We ran r2SCAN with HSE06 band edges on substitutional Co on the Al site in monoclinic InAl₇N₈ [Cm, No. 8] (ordered alloy, Wyckoff position 4b, coordinated by 4 N at an average distance of 1.89 Å) (remark: such peaks were too low in GaN; this method missed its lab check on levels) and found that its emission peak if radiative (hole capture at charge -1) is 1.99 eV.

We ran r2SCAN with HSE06 band edges on an interstitial As atom in beta-Ga₂O₃ [C2/m, No. 12] (remark: a lower state may be missing; such peaks were too low in GaN) and found that its emission peak if radiative (hole capture at charge +1) is 1.11 eV.

We ran r2SCAN+rVV10 with HSE06 band edges on substitutional C on the S site in tungstenite (WS₂) [P6₃/mmc, No. 194] (remark: such peaks were too low in GaN) and found that its emission peak if radiative (electron capture at charge 0) is 0.86 eV.

We ran r2SCAN+rVV10 with HSE06 band edges on substitutional Sb on the In site in zinc-blende InP (remark: such peaks were too low in GaN) and found that its emission peak if radiative (hole capture at charge +1) is 0.43 eV.